r2SCAN meta-GGA gives SrB₂O₂S₂ (Pbcn) a rigidity modulus of 17 GPa and a Young's modulus of 44 GPa.
Experimentally, InAs (F-43m) has a shear modulus of 30.5 GPa (isotropic average) and a Young's modulus of 74 GPa. r2SCAN meta-GGA gives InAs (indium(III) arsenide) (Pbam) a rigidity modulus of 25 GPa and a Young's modulus of 65 GPa.
r2SCAN meta-GGA predicts that LiBeGaAs₂ (P4̄m2) has a rigidity modulus of 51 GPa and a Young's modulus of 124 GPa.
r2SCAN meta-GGA gives Y₃Ni₂Sn₃ (Cmcm) a rigidity modulus of 52 GPa and a Young's modulus of 131 GPa.